{"formula": "spinel zinc indate", "sg": "Fd-3m, No. 227", "xc": "an optimally tuned hybrid (PBE-based, with a spin-orbit correction)", "calculated optimally tuned hybrid-functional separation between the lowest direct gap and the fundamental gap [eV]": 0.02}